Simulation summary

La2Sn2O7 in Fd-3m by HSE → calculated VBM–CBM gap 4.4 eV; vs experiment: band gap = 4.3 eV (pyrochlore)
Hg3S2I2 in Imma by HSE → calculated VBM–CBM gap 2.4 eV; vs experiment: band gap = 2.25 eV (indirect)